DFT results

monoclinic BiBaO3 (space group #12), -3% uniaxial strain along [001]
functional: HSE06
calculated band gap: 0.82 eV

Al4Cu5Pt (space group #156), -3.6% biaxial strain in the (0001) plane
functional: PBEsol
remark: doubtful
density of states within about 0.2 eV of the Fermi level: 0.303 states/eV per atom

SnTe2 (space group #166)
functional: r2SCAN+D3(BJ)
density: 6.536 g/cm³
mean distance to the nearest neighbour: 2.967 Å
lattice constant a: 4.162 Å
lattice constant c: 56.99 Å
mean distance from the Te site to its 3 nearest neighbours: 2.968 Å

Al4Ga3InN2P6 (space group #8)
functional: r²SCAN
volume: 18.8 Å³/atom

TcMnF6 (space group #225), spins ferromagnetic
functional: r²SCAN
volume: 16.2 Å³/atom

ScAgHfS4 (space group Imma)
functional: revPBE0
calculated smallest direct gap: 2.281 eV

C2H7NS (space group #9)
functional: evGW0@r2SCAN
calculated smallest direct gap: 6.412 eV

sulvanite Cu3NbS4 (space group P-43m)
functional: HSE06
calculated band gap: 2.65 eV

B2 CoGa (space group Pm-3m), +1.5% biaxial strain in the (111) plane, other dimensions held
functional: OFR2
density of states within about 0.2 eV of the Fermi level: 0.708 states/eV per atom
mean Fermi velocity: 2.517 10⁵ m/s
energy relative to the unstrained cell: 5.777 meV/atom
mean in-plane stress, positive in tension: 6.777 GPa

Ti2SiGe (space group #47)
functional: LDA
formation energy: -0.55 eV/atom

GaLaO (space group #129)
functional: PBEsol
density of states within about 0.2 eV of the Fermi level: 0.565 states/eV per atom

Cd3BeMg2S6 (space group #156)
functional: PBEsol
formation energy: -0.89 eV/atom